| crystal | space group | system | functional | remark | result |
|---|---|---|---|---|---|
| gas-phase reaction MoOF4 + (CH3)2NNH2 → MoO(CH3N(CH3)NH)F3 + HF | - | - | ωB97M-V//ωB97X-D3(BJ) | this method missed its lab check on transition metals' reaction enthalpies | reaction enthalpy at 298 K -24.5 kJ/mol; Gibbs energy of reaction at 100 °C and 1 bar -10.7 kJ/mol; Gibbs energy of reaction at 200 °C and 1 bar -7.1 kJ/mol; Gibbs energy of reaction at 300 °C and 1 bar -3.7 kJ/mol; Gibbs energy of reaction at 400 °C and 1 bar -0.5 kJ/mol |
| F/Si(100) at a coverage of 8.5 atoms/nm² (starting from the clean p(2×2) buckled-dimer surface) | - | one impact of a neutral 25 eV Ar atom, 0° incidence (along the normal), aimed 0.1 Å from the top Si atom, passing an F 1.4 Å above the top at 0.78 Å and an Si at the top at 0.10 Å, slab temperature 0 K | RPBE on r2SCAN geometries | not checked against measurements; one trajectory, not a mean | lasting energy change (of the relaxed slab and whatever left it, at rest, over the untouched slab and the free projectile) 3.26 eV |
| interstitial Ga near the amorphous-SiO2-on-amorphous-InGaZnO4 interface (model 2) | - | 0.5 Å into the amorphous InGaZnO4 from interface 2, bonded to 5 O at charge +3, bonded to 1 In + 3 O at charge +1 | HSE06 hybrid DFT | one site in one model; the defect moves or rebonds away from this site | net spin moment (charge state +2) 1 μB; length of the Ga atom's shortest bond, to O (charge state +2) 1.840 Å; intrinsic atomic orbital (IAO) charge of the Ga atom (charge state +2) 1.10 e; largest Hirshfeld spin of one atom, on In (charge state +2) 0.61 μB |
| aqueous TaO(OH)2-OTaO(OH)2 + HF2⁻ reaction (Ta–O cleavage, Ta2O5 cluster model) | - | 4 additional explicit water molecules, 1 M etchant, pathway in which the metal first binds the incoming group | LC-ωPBE-D3(BJ)/SMD//B3LYP-D4 | this method missed its lab check; includes the metal's uptake of water; the metal may hold too few waters; forms with a further bridge, which can be much lower, were left out | Gibbs energy of the reactant complex relative to the separated reactants (25 °C) -102.1 kJ/mol; Gibbs energy of the first transition state relative to the separated reactants (Ta-F forms, 25 °C) -65.6 kJ/mol; Gibbs energy of the first intermediate relative to the separated reactants (with the bond whole and a new group other than water on the metal, 25 °C) -134.7 kJ/mol; Gibbs energy of the second intermediate relative to the separated reactants (with the bond whole and a new group other than water on the metal, 25 °C) -158.2 kJ/mol; Gibbs energy of the third transition state relative to the separated reactants (2 H transfers, 25 °C) -113.4 kJ/mol; Gibbs energy of the third intermediate relative to the separated reactants (with the bond whole and a new group other than water on the metal, 25 °C) -138.4 kJ/mol |
| WC | P-6m2 | free-standing 1.28 nm thick (0001) film, 9 atomic layers, both faces W-terminated, with 6.8 O atoms/nm² adsorbed in an ordered layer on the top face | RPBE on rescaled r2SCAN geometries | - | density of states at the Fermi level (per atom of the conductor) 0.188 states/(eV atom) |
| amorphous In-Zn oxide (In:Zn = 2:1) | - | Zn atom (neighbours O at 1.94, 1.96, 2.00 and 2.03 Å; nearest metal Zn at 2.74 Å), defect-free, quenched sample 8 | LAK ΔSCF on r2SCAN geometries | not checked against measurements; a learned potential made the glass | core-level Zn 2p binding-energy shift (relative to its element's mean in the defect-free film) -0.49 eV |
| BPSG dielectric containing three boron and two phosphorus atoms per 14 silicon atoms (represented by Si28B6P4O75) | - | reaction B-O + CH3OH → B-OCH3 + H-O of one molecule with one B-O bond, at a representative 1.36 Å B–O bond, attacked B coordinated by 3 O, leaving O by 1 B and 1 Si, B–O–Si angle 139° | r2SCAN+rVV10 | this method missed its lab check on reaction energies; the glass is a bond-switching model | reaction energy (from the free gas and the empty glass, negative if favourable) -0.15 eV |
| PtF4 adsorbed on Pt(111) | - | - | rev-vdW-DF2 | this method missed its lab check on binding energies | harmonic free energy of adsorption at 10 Pa (200 °C) -1.44 eV; harmonic free energy of adsorption at 10 Pa (300 °C) -1.19 eV; harmonic free energy of adsorption at 10 Pa (400 °C) -0.93 eV |
| BN | F-43m | Fe on B's site, charge +1, atom: B with 4 N at 1.54 to 1.57 Å, 2.6 Å from the defect | r2SCAN ΔSCF | such values missed their lab check, which had only other elements | core-level B 1s binding-energy shift (relative to the perfect crystal) 0.65 eV; initial-state part of the B 1s shift (relative to the perfect crystal) 0.73 eV; final-state (screening) part of the B 1s shift (relative to the perfect crystal) -0.08 eV |
| SiOₓ (amorphous, x = 1.5, cell formula Si44O66) | - | one NH3 molecule, most stable location in one simulation box, center-to-nearest-atom distance in undisturbed glass: 2.2 Å, shortest contact: N···Si 1.96 Å | PBE0-D3(BJ) on r2SCAN+rVV10 geometries | not checked against measurements; the glass is a bond-switching model | solution energy (from the free gas, negative if bound) -0.72 eV |
| In-O bond breaking in In(OH)2(H2O)-OZn(OH)(H2O)2 by aqueous HCl, as a cluster model of an oxide of In, Ga, Zn or Sn (IGZO, ITO and the like) | - | 3 additional explicit water molecules, 1 M preassociated etchant, incoming ligand binds to the metal first | r2SCAN-D4/SMD//B3LYP-D4 | this method missed its lab check; the metal has fewer neighbors than in many solids, so may react far more easily than its film; the metal may hold too few waters; ωB97M-V's barriers on metals are below measured ones; forms with a further bridge, which can be much lower, were left out | Gibbs energy barrier at 25 °C (largest rise from the reactants or any minimum reached first) 29.5 kJ/mol; log10 of the Eyring rate per bond in s⁻¹ (25 °C, 1 mol/L of preassociated etchant) 7.6 |
| ideal fcc Cu crystal | - | stretched perpendicular to the (410) plane at 0 K, zero lateral and shear strain, smallest unit cell, which cannot slip, positive values tensile | RPBE | - | normal stress (at 0% strain) -0.1 GPa; normal stress (at 3% strain) 4.2 GPa; normal stress (at 6% strain) 7.8 GPa; normal stress (at 9% strain) 10.8 GPa; normal stress (at 12% strain) 13.2 GPa; normal stress (at 15% strain) 15.0 GPa |
| gaseous OsF4 | - | name: osmium tetrafluoride | G0W0@ωB97X-D3(BJ)//ωB97X-D3(BJ) | not checked against measurements; a ground state's spin is unsure | binding energy of occupied level 7 (counted from the highest, with levels of like energy grouped) 15.3 eV; binding energy of occupied level 8 (counted from the highest, with levels of like energy grouped) 15.6 eV; binding energy of occupied level 9 (counted from the highest, with levels of like energy grouped) 15.9 eV; binding energy of occupied level 10 (counted from the highest, with levels of like energy grouped) 15.9 eV; binding energy of occupied level 11 (counted from the highest, with levels of like energy grouped) 16.2 eV; binding energy of occupied level 12 (counted from the highest, with levels of like energy grouped) 17.3 eV |
| a-InGaZnO (In:Ga:Zn = 5:1:3) | - | O atom (bonded to 3 In and 1 Zn; 3.06 Å from the defect) at an O vacancy (charge +2; the missing O was bonded to 2 In and 1 Ga; nearest metals In at 1.4 Å, In at 2.5 Å, Zn at 2.9 Å, Ga at 3.0 Å and Zn at 3.3 Å) | LAK on r2SCAN geometries | such values missed their lab check; a learned potential made the glass; includes a lasting rearrangement of the glass | quadrupole coupling C_Q of ¹⁷O 1.55 MHz |
| polar orthorhombic (Pca21) Hf0.5Zr0.5O2 with Mg on 6.25% of the cation sites and W on 6.25% of the cation sites | - | stress-free, one quasi-random Hf14Zr14Mg2W2O64 cell, uniform polarization reversal with oxygen crossing the cation planes, through Pbcm | DFT-LDA | the same calculation in r2SCAN+rVV10 missed its lab check; real films switch at far lower fields | intrinsic coercive field from the path's steepest slope (forward) 16.6 MV/cm; intrinsic coercive field from the path's steepest slope (backward) 15.9 MV/cm |
| the aqueous cleavage of the Ti-O bond of Ti(OH)F2-OTi(OH)3 (a cluster model of TiO2) by H3PO4 | - | 3 further explicit waters, etchant at 1 mol/L, an alternative to the lowest path found, a path on which the metal first binds the new group | ωB97M-V/SMD//B3LYP-D4 | this method missed its lab check; the metal has fewer neighbors than in many solids, so may react far more easily than its film; the metal may hold too few waters; ωB97M-V's barriers on metals are below measured ones; forms with a further bridge, which can be much lower, were left out | Gibbs energy barrier at 25 °C (largest rise from the reactants or any minimum reached first) 59.2 kJ/mol |
| clean rutile SnO2(110) | - | ordered monolayer of the alcohol C10H5F17O (R-OH → RO* + H*, R = 1H,1H,2H,2H-perfluorodecyl, H* on a surface anion), surface density 1.86 molecules per nm², 2 in each cell | r2SCAN+rVV10 on rev-vdW-DF2 geometries | this kind of calculation missed its lab check; sensitive to the slab's thickness; such changes were mostly too negative | change in work function on coating (the step in the vacuum level, with no band bending) -1.00 eV |
| In-site P near the Al2O3/InP(001) interface with indium-terminated InP | - | distance into InP from interface 1 of 0.4 Å, interface 1 being the upper (001) face of InP with cation termination, against Al2O3, neighbours 3 O + 2 P | HSE06 hybrid DFT | one site in one model; one charge is only metastable; this method missed its lab check | transition level above valence band of InP (-1/-2) 1.52 eV; transition level below conduction band of InP (-1/-2) -0.20 eV; transition level above valence band of amorphous Al2O3 (-1/-2) 3.24 eV; transition level below conduction band of amorphous Al2O3 (-1/-2) 2.20 eV |
| a-InGaZnO (In:Ga:Zn = 2:1:1) | - | In atom (bonded to 6 O; 3.26 Å from the defect) at an O vacancy holding one H (charge -1; as H on metal; the missing O was bonded to 1 In and 2 Ga; nearest metals Ga at 1.9 Å, Ga at 2.0 Å, In at 2.3 Å, In at 3.0 Å and Zn at 3.5 Å) | HSE06 on r2SCAN geometries | such values missed their lab check, which had only other elements; a learned potential made the glass; it may ionize in a larger cell; metals trap two of the electrons, and in HSE06 such forms are almost never as stable as charge +1 | quadrupole coupling C_Q of ¹¹⁵In -181 MHz |
| baddeleyite (zirconium oxide) | - | O-site C next to O-site C, charge +1, spin 1/2, on the O site with 3 Zr at a mean 2.09 Å and the O site with 3 Zr at a mean 2.09 Å, about C1 symmetry, nucleus: Zr with 6 O at 2.06 to 2.22 Å and 1 C at 2.38 Å, 2.38 Å from the atom with the most spin | r2SCAN on HSE06 geometries | not checked against measurements | quadrupole coupling eQVzz/h of ⁹¹Zr -47.7 MHz |
| HZO (HfZrO4) | Pc, no. 7 | Hf-site Ga next to Hf-site Sr, polar orthorhombic phase, Hf and Zr in alternate (001) planes, charge -3, atom: O with 1 Ga at 1.89 Å, 1 Zr at 2.00 Å and 1 Sr at 2.35 Å, 1.9 Å from the defect | r2SCAN ΔSCF | such values missed their lab check | core-level O 1s binding-energy shift (relative to the same site in the perfect crystal) -0.80 eV; core-level O 1s binding-energy shift (relative to the mean over O's sites in the perfect crystal) -1.02 eV; initial-state part of the O 1s shift (relative to the same site in the perfect crystal) -0.75 eV; final-state (screening) part of the O 1s shift (relative to the same site in the perfect crystal) -0.05 eV |
| SiH2Cl2 adsorbed on Ru/Si-terminated CsCl-type RuSi(110) precovered with 16.5 Ru per nm² | - | 0.97 nm² cell | rev-vdW-DF2 | the program warned about an electronic state; an adsorbed state may be short-lived; it may split as it lands | shortest bond from adsorbate Cl to surface Ru 2.53 Å; Cl-Si bond length within the adsorbate 2.09 Å; longest Si-H bond length within the adsorbate 1.49 Å |
| solid Pb(C12H28NP2Te2)2 (C12H28NP2Te2 has SMILES CC(C)P(=[Te])(N=P([Te-])(C(C)C)C(C)C)C(C)C) | - | molecular crystal, SG C2/c, 4 f.u./primitive cell | PBE0-D4//rev-vdW-DF2 | the same calculation in rev-vdW-DF2 missed its lab check on differences between like compounds | static sublimation energy (no vibrations) 209.3 kJ/mol; sublimation enthalpy at 298 K (estimated as the static energy minus 2RT) 204.4 kJ/mol; D4 dispersion part of the static sublimation energy 233.2 kJ/mol |
| gas-phase reaction TaF5 + CH3CH2OH → Ta(CH3CH2O)F4 + HF | - | - | ωB97X-D3(BJ) | - | activation entropy at 298 K and 1 bar (from separated reactants, singlet path) -167.1 J/(mol K); zero-point contribution to the activation enthalpy (from separated reactants, singlet path) -1.2 kJ/mol |
| tin as an impurity at the Σ = 11 (113) symmetrical tilt boundary about [1-10] in b.c.c. molybdenum | - | occupying Mo lattice sites, 3.04 solutes per nm² | LAK + Landauer transport | the same calculation in r2SCAN missed its lab check on pure metals' clean boundaries; may not be converged | specific resistance added to the clean boundary's 0.161 fΩ m²; specific resistance 1.07 fΩ m²; mean electron reflection probability 55.7 %; Landauer conductance per area 0.5204 ×10¹⁵ S/m² |
| alpha-Al2O3 | R-3c | Ga on Al's site next to interstitial H, net spin 0 μB at charge +1 and 1 μB at charge 0, in a metastable form at charge 0 | DD-r2SCAN | one charge is never the lowest (negative U); from an extrapolated curve; such values missed their lab check | relaxation energy (charge 0, from the geometry of charge +1) 1.97 eV; Huang Rhys factor (charge 0, from the geometry of charge +1) 35 |
| the aqueous conversion of [Zr(C7H5O3)(OH)3(H2O)2] (distorted octahedral, singlet, ligand bound by 1 carboxyl O, protonated at phenolic O) to [Zr(C7H5O3)(OH)3(H2O)] (octahedral, singlet, ligand bound by 1 carboxyl O and 1 phenolic O, protonated at carboxyl O) | - | balanced by liquid water; ligand, in any protonation state: salicylate | LC-ωPBE-D3(BJ)/SMD//B3LYP-D4 with no outer waters | not checked against measurements | standard Gibbs energy change at 25 °C 5.6 kJ/mol |
| the reaction SiH3CH3* → SiH2CH3* + H* on Si-terminated IrSi(011) (axes b < a < c) precovered with 4.4 PF3 per nm² | - | 1.57 nm² cell | harmonic transition-state theory on rev-vdW-DF2 | this method missed its lab check on clean surfaces' barriers | log10 of the forward rate constant in s⁻¹ (200 °C) 8.9; log10 of the forward rate constant in s⁻¹ (300 °C) 9.2; log10 of the forward rate constant in s⁻¹ (400 °C) 9.4; log10 of the backward rate constant in s⁻¹ (300 °C, per site at unit coverages) 5.9 |
| F-43m AlSb with [Cd_Al] = 1.1×10²¹ cm⁻³ (6.25% of Al sites) | - | regular array of uncharged dopant atoms, r2SCAN+rVV10-optimized cell of the undoped host, spin-orbit effects omitted | TASK on r2SCAN geometries | not checked against measurements | Fermi level below the valence band edge (undoped host with as many holes in jellium) 0.283 eV |
| amorphous In-Zn oxide (In:Zn = 5:1) | - | In atom (neighbours O at 2.07, 2.13, 2.18 and 2.19 Å; H at 1.86 Å; nearest metal In at 3.18 Å; 1.86 Å from the defect) at an O vacancy holding two H (charge +2; as one H on metal and a hydroxyl; the missing O was bonded to 3 In; nearest metals In at 2.0 Å, In at 2.1 Å, In at 2.3 Å, Zn at 3.4 Å and In at 3.6 Å) | HSE06 on r2SCAN geometries | such values missed their lab check, which had only other elements; a learned potential made the glass | quadrupole coupling C_Q of ¹¹⁵In 140 MHz; field-gradient asymmetry η 0.49 |
| the gas-phase dissociation Ru(NH2)(hfac)(CO)2⁻ → Ru(NH2)(CO)2⁻ + hfac | - | hfac: hexafluoroacetylacetonato | ωB97M-V//ωB97X-D3(BJ) | not checked against measurements | dissociation energy at 0 K 3.77 eV |
| TiN (100) (bare starting surface, added fluorine coverage 8.4 nm⁻²) | - | recoil ejection of TiF from the surface, individual trajectory after a 10.97 eV surface-normal kick toward the vacuum on TiF as a whole, linked to the slab by 5 Ti–N bonds, its Ti located 1.77 Å below the uppermost atom, 0.71 nm² cell at 0 K | r2SCAN molecular dynamics | - | gain in potential energy (at 9.38 fs) 0.71 eV; gain in potential energy (at 19.57 fs) 2.26 eV; gain in potential energy (at 30.59 fs) 4.14 eV; gain in potential energy (at 43.28 fs) 5.20 eV; gain in potential energy (at 55.18 fs) 5.38 eV; gain in potential energy (at 70.03 fs) 6.14 eV |